First-principles data

## tetragonal (P42/nmc) HfO2 with Er on 12.5% of the cation sites and compensating vacancies on 3.12% of the O sites, stress-free, one quasi-random Hf28Er4O62 cell
DFT-HSE06 results
remark: the same calculation in r2SCAN+rVV10 missed its lab check; the tetragonal cell is distorted, and is tetragonal only on average
mean static permittivity (at fixed strain): 28.1
lowest principal static permittivity (at fixed strain): 25.8
middle principal static permittivity (at fixed strain): 28.6
highest principal static permittivity (at fixed strain): 30.0

## rutile TiO2 with 2 In for Ti and 1 O vacancy in 8 formula units, lowest arrangement found, stress-free, space group Imm2, the ideal rutile cell's axes a ≤ b, single domain at 0 K and fixed strain
DFT-PBEsol results
remark: the same calculation in r2SCAN+rVV10 missed its lab check; undoped rutile TiO2 comes out much too soft
mean static permittivity: 35.6
static permittivity along a: 36.7
static permittivity along b: 36.7
static permittivity along c: 33.5

## Ti-alloyed polar Pca2₁ HfO2 with Ti on 3.12% of cation sites, no applied stress, one SQS realization with cell contents Hf31TiO64
DFT-HSE06 results
mean static permittivity (at fixed strain): 22.1
static permittivity along the long axis a (at fixed strain): 19.3
static permittivity along b (at fixed strain): 23.9
static permittivity along the polar axis c (at fixed strain): 23.0

## HfO2:Sn (25 cat%) in the monoclinic P21/c phase, no applied stress, one SQS realization with cell contents Hf24Sn8O64
DFT-PBEsol results
mean static permittivity (at fixed strain): 19.2
lowest principal static permittivity (at fixed strain): 15.1
middle principal static permittivity (at fixed strain): 19.1
highest principal static permittivity (at fixed strain): 23.3

## MgO in the rock-salt structure with Ca occupying 4 of the 16 Mg sites in the cell, one stress-free quasi-random supercell, space group: P1, pseudocubic axes: a ≤ b ≤ c, single domain, temperature: 0 K, strain: fixed
DFT (LDA) results
remark: the same calculation in r2SCAN+rVV10 missed its lab check; r2SCAN+rVV10 misses the rise in permittivity seen in real (Be,Mg)O films
mean static permittivity: 13.8
static permittivity along a: 12.8
static permittivity along b: 13.5
static permittivity along c: 15.0

## tetragonal ZrO2:Ga,V (P42/nmc, 6.25% Ga and 6.25% V relative to all cations), no applied stress, one SQS realization with cell contents Zr28Ga2V2O64
DFT-r2SCAN results
remark: the same calculation in r2SCAN+rVV10 missed its lab check; the tetragonal cell is distorted, and is tetragonal only on average
mean static permittivity (at fixed strain): 34.1
lowest principal static permittivity (at fixed strain): 20.1
middle principal static permittivity (at fixed strain): 38.4
highest principal static permittivity (at fixed strain): 43.9

## BaTiO3 perovskite, (001) film clamped to the lattice of SrMoO3, space group Cm, pseudocubic axes a ≤ b, single domain at 0 K and fixed strain
DFT-PBEsol results
remark: the same calculation in r2SCAN+rVV10 missed its lab check; the cell is polar, so this may be a frozen ferroelectric's response
mean static permittivity: 104
static permittivity normal to the film: 32.2
static permittivity along a: 140
static permittivity along b: 140
static permittivity along c: 32.2

## Sn-alloyed polar Pca2₁ ZrO2 with Sn on 18.8% of cation sites, no applied stress, one SQS realization with cell contents Zr26Sn6O64
DFT-r2SCAN results
mean static permittivity (at fixed strain): 25.3
static permittivity along the long axis a (at fixed strain): 19.3
static permittivity along b (at fixed strain): 26.6
static permittivity along the polar axis c (at fixed strain): 30.1

## anatase-type TiO2, (112)-oriented film under -0.5% biaxial strain, space group C2/c, axes of the ideal anatase cell with a ≤ b, single domain, 0 K, constant strain
DFT (LDA) results
remark: the same calculation in r2SCAN+rVV10 missed its lab check
mean static permittivity: 44.0
static permittivity normal to the film: 48.0
static permittivity along a: 52.4
static permittivity along b: 52.4
static permittivity along c: 27.2

## Pca2_1 HfO2:Sc with 6.25% Sc on the cation sublattice and 1.56% compensating plus 3.12% uncompensated V_O on the O sublattice, no applied stress, one SQS realization with cell contents Hf30Sc2O61
DFT-r2SCAN results
remark: not checked against measurements
mean static permittivity (at fixed strain): 21.7
mean optical permittivity: 5.03
static permittivity along the long axis a (at fixed strain): 19.3
static permittivity along b (at fixed strain): 23.0
static permittivity along the polar axis c (at fixed strain): 22.9

## Y-doped m-ZrO2 (P21/c, 12.5% cation substitution, charge-compensating vacancies at 3.12% of O sites, dopants sequentially filling neighboring cation planes normal to the polar-phase b axis), relaxed lattice, Zr28Y4O62 simulation cell
DFT (LDA) results
mean static permittivity (at fixed strain): 18.9
mean optical permittivity: 5.11
lowest principal static permittivity (at fixed strain): 16.2
middle principal static permittivity (at fixed strain): 19.8
highest principal static permittivity (at fixed strain): 20.6

## tetragonal (P42/nmc) Hf0.75Zr0.25O2 with La on 6.25% of the cation sites and compensating vacancies on 1.56% of the O sites, stress-free, one quasi-random Hf23Zr7La2O63 cell
DFT (LDA) results
remark: the same calculation in r2SCAN+rVV10 missed its lab check; the tetragonal cell is distorted, and is tetragonal only on average; the cell is held, and may deform if free; linear only in small fields
mean static permittivity (at fixed strain): 33.5
lowest principal static permittivity (at fixed strain): 24.6
middle principal static permittivity (at fixed strain): 32.2
highest principal static permittivity (at fixed strain): 43.6

## monoclinic (P21/c) Hf0.5Zr0.5O2 with Y on 6.25% of the cation sites and compensating vacancies on 1.56% of the O sites, clamped to the polar phase's (001) plane at -3% biaxial strain, in its own lowest orientation, one quasi-random Hf15Zr15Y2O63 cell
DFT-PBEsol results
remark: not checked against measurements
mean static permittivity (at fixed strain): 17.9
static permittivity normal to the film (at fixed strain, with its long axis along the film's normal and its twofold axis in the film's plane): 15.7
mean optical permittivity: 5.08
lowest principal static permittivity (at fixed strain): 15.5
middle principal static permittivity (at fixed strain): 18.6
highest principal static permittivity (at fixed strain): 19.7

## polar orthorhombic Hf0.5Zr0.5O2 (S.G. 29, Pca21), 1.56% O site vacancies, uncompensated, (111) film, +2% biaxial strain, one Hf16Zr16O63 SQS
DFT-r2SCAN results
remark: not checked against measurements
mean static permittivity (at fixed strain): 26.4
static permittivity normal to the film (at fixed strain): 24.9
mean optical permittivity: 5.05
static permittivity along the long axis a (at fixed strain): 21.9
static permittivity along b (at fixed strain): 28.8
static permittivity along the polar axis c (at fixed strain): 28.5

## polar o-Hf0.5Zr0.5O2 with 12.5% of the cations replaced by Ga and 3.12% of the O sites left vacant as compensation, (111) film, +2% biaxial strain, one Hf14Zr14Ga4O62 SQS
DFT-r2SCAN results
remark: not checked against measurements; the polar phase is strongly distorted
mean static permittivity (at fixed strain): 29.1
static permittivity normal to the film (at fixed strain): 28.5
mean optical permittivity: 4.68
static permittivity along the long axis a (at fixed strain): 20.5
static permittivity along b (at fixed strain): 30.3
static permittivity along the polar axis c (at fixed strain): 36.5

## TiO2 in the rutile structure with Ti partially replaced by Al and Sb (1 and 1, respectively, in 16 formula units), lowest arrangement found, stress-free, space group Fmm2, the ideal rutile cell's axes a ≤ b, single domain at 0 K and fixed strain
DFT-PBEsol results
remark: the same calculation in r2SCAN+rVV10 missed its lab check; a very soft mode makes the permittivity uncertain along one axis; functionals disagree over twofold along one direction; the cell is polar, so this may be a frozen ferroelectric's response; undoped rutile TiO2 comes out much too soft
mean static permittivity: 442
static permittivity along a: 328
static permittivity along b: 328
static permittivity along c: 670